DFT results

When HfZrSi2O8 [I-4] (+2% uniaxial strain along [001], other dimensions held) is calculated with GGA-PBEsol, the average nearest-neighbor distance is 1.741 Å, the smallest first-neighbour distance of silicon is 1.663 Å and the maximum first-shell bond length around silicon is 1.663 Å.
We ran GGA-PBE on a two-dimensional structure of In₂Te₃ and found that its average nearest-neighbor distance is 2.957 Å, its thickness d from the bottommost to the topmost atom is 7.085 Å, its unit-cell parameter a is 4.273 Å and its mean In-site bond distance (CN = 6) is 3.044 Å.